Calculated properties

r²SCAN+rVV10//rev-vdW-DF2 predicts that the reaction CH3OH* → CH3* + OH* on Mo(110) precovered with 1.1 PhMe per nm² (lateral cell area: 1.75 nm²) (remark: the same calculation in rev-vdW-DF2 missed its lab check on clean surfaces' barriers; the clean surface's cell may differ in width) has an energy of the transition state less that on the clean surface, both relative to the gas of -0.14 eV.